First-principles data

Formula  Space group  Theory  Remark  Energy relative to the Pmc21 order [meV/atom]
AsIn2Sb  Pmn21, no. 31  mBEEF  doubtful: it includes the strain energy of another functional's geometry  3.357